BEEF-vdW on rescaled rev-vdW-DF2 geometries run on substitutional P atom in the top layer of Ir(111) (remark: the same calculation in rev-vdW-DF2 missed its lab check on pure metals) finished: substitutional incorporation energy (P source: gaseous PH3 minus 3/2 H2, Ir sink: crystalline Ir) = -0.37 eV, ΔE_seg (this site minus the equivalent site at 4.4 Å depth) = -1.49 eV
PBEsol on r2SCAN+rVV10 geometries run on T-phase (P42/nmc) ZrO2 (101) film with 2 layers of metal ions and vacuum on both sides, 3.6 x 3.6 x 5.2 Å reference cell for hkl, uncovered surfaces (remark: not checked against measurements) finished: γ_surf (mean of both faces) = 1.14 J/m2, energy with respect to the bulk monoclinic (P21/c) phase = 887.1 meV per cation, ΔE_bulk of the parent phase relative to the m-phase (P21/c) = 78.7 meV per cation, abs(E_vac(top face) − E_vac(bottom face)) = 0.00 eV
HSE06+rVV10 on r2SCAN+rVV10 geometries run on one Ca atom on a perfect GaSe monolayer without a substrate (remark: the same calculation in r2SCAN+rVV10 missed its lab check) finished: binding energy at the most stable site, relative to the free atom (positive = bound) = 1.49 eV, transition-state energy relative to the isolated atom, for passage through the sheet = -0.12 eV
detailed balance with unit sticking on optB88-vdW//rev-vdW-DF2 run on SiH3N(CH3)2 adsorbed on Si/Ti-terminated C54-TiSi2(131) (axes a < b < c) (remark: the same calculation in rev-vdW-DF2 missed its lab check on binding energies; some starts fell apart, so it may be short-lived) finished: log10 of the desorption rate constant in s⁻¹ at 200 °C = -0.2, log10 of the desorption rate constant in s⁻¹ at 300 °C = 3.0, log10 of the desorption rate constant in s⁻¹ at 400 °C = 5.2